Computed values

When Ag on Zr's site in monoclinic ZrO2 [P21/c] (charge -1, atom: O with 1 Ag at 1.96 Å and 2 Zr at 2.04 to 2.20 Å, 2.0 Å from the defect) is calculated with PBEsol ΔSCF on r2SCAN geometries (remark: such values missed their lab check), the core-level O 1s binding-energy shift (relative to the same site in the perfect crystal) is -0.14 eV and the core-level O 1s binding-energy shift (relative to the mean over O's sites in the perfect crystal) is -0.36 eV.
When an O atom (neighbours Ga at 1.83 Å (which has 4 O), Zn at 2.02 Å (4 O), In at 2.22 Å (5 O), In at 2.41 Å (6 O); 3.08 Å from the defect) at an O vacancy (charge +2; the missing O was bonded to 2 In, 1 Ga and 1 Zn; nearest metals Zn at 2.1 Å, In at 2.5 Å, In at 2.5 Å, Ga at 2.7 Å and In at 3.5 Å) in amorphous In-Ga-Zn oxide (In:Ga:Zn = 3:1:1) is calculated with LAK ΔSCF on r2SCAN geometries (remark: not checked against measurements; a learned potential made the glass; includes a lasting rearrangement of the glass; without the cell's charged background, about 0.2 eV higher per unit of positive charge), the core-level O 1s binding-energy shift (relative to its element's mean in the defect-free film) is 0.40 eV.
When an O atom (neighbours Ga at 1.87 Å (which has 4 O), Zn at 2.09 Å (3 O), In at 2.09 Å (6 O); 3.26 Å from the defect) at an O vacancy (charge 0; the missing O was bonded to 2 Ga and 1 Zn; nearest metals Ga at 2.3 Å, Zn at 2.7 Å, Ga at 3.1 Å, Ga at 3.2 Å and Zn at 3.5 Å) in non-crystalline InGaZnO$_4$ is calculated with HSE06 ΔSCF on r2SCAN geometries (remark: not checked against measurements; a learned potential made the glass; includes a lasting rearrangement of the glass), the core-level O 1s binding-energy shift (relative to its element's mean in the defect-free film) is -0.15 eV.
When an O atom (bonded to 1 Si at 1.62 Å and 1 In at 2.09 Å with an angle of 125°; 0.8 Å into the amorphous InGaZnO4 from the interface) in a stack of SiO$_2$ on InGaZnO$_4$ (both amorphous) is calculated with HSE06 ΔSCF (remark: atoms' shifts narrowly missed their lab check; one small model of the interface), the core-level O 1s binding-energy shift (relative to the mean line inside the amorphous InGaZnO4) is 0.42 eV.
When an O–O defect pair ($\mathrm{O_{N}}$–$\mathrm{O_{N}}$) in c-boron nitride (charge 0, atom: O with 3 B at 1.53 to 1.54 Å, part of the defect) is calculated with HSE06 ΔSCF on r2SCAN geometries (remark: such values missed their lab check), the core-level O 1s binding-energy shift (relative to O on N's site at charge +1) is -1.69 eV.
We ran r2SCAN ΔSCF on an O atom (neighbours Zn at 2.02 Å (which has 4 O), Zn at 2.06 Å (4 O), Zn at 2.09 Å (4 O), In at 2.12 Å (5 O); 2.34 Å from the defect) at an O vacancy (charge +2; the missing O was bonded to 3 In and 2 Zn; nearest metals Zn at 2.2 Å, In at 2.4 Å, In at 2.4 Å, Zn at 2.4 Å and In at 2.6 Å) in amorphous indium zinc oxide with an atomic In:Zn ratio of 1:2 (remark: not checked against measurements; a learned potential made the glass; without the cell's charged background, about 0.2 eV higher per unit of positive charge) and found that its core-level O 1s binding-energy shift (relative to its element's mean in the defect-free film) is 0.54 eV.
We ran PBEsol ΔSCF on r2SCAN+rVV10 geometries on an O atom (in CH3Cl2HfO; bonded to C and Hf; accepting an H bond from O) of the adsorbed product of the step O-HfCl3* + MeOH → O-HfCl2(OMe)* + HCl (earlier: HfCl4 binds at O-H and loses Cl as HCl) on α-cristobalite SiO2(101) with 4.9 single silanols per nm² (coverage 0.61 per nm²) (remark: not checked against measurements; the product may have lower forms) and found that its core-level O 1s binding-energy shift (relative to O bonded to H and C in gaseous MeOH) is -1.64 eV.
When an O atom (neighbours Ga at 1.89 Å (which has 5 O), In at 2.14 Å (6 O), In at 2.21 Å (6 O), In at 2.37 Å (5 O)) in amorphous InGaZnO_x (In/Ga/Zn molar ratio 3/1/2) (defect-free, quenched sample 7) is calculated with r2SCAN ΔSCF (remark: not checked against measurements; a learned potential made the glass), the core-level O 1s binding-energy shift (relative to its element's mean in the defect-free film) is -0.22 eV.